DFT results

* Ge15Si in P1, neutral Ge vacancy (site 11 of 15), 32-atom cell, Ge-rich: PBEsol (remark: doubtful) formation energy 2.11 eV
* TaIrCo(10-10) surface in No. 194, film 7.3 angstroms in thickness: PBEsol surface energy 2.81 J/m2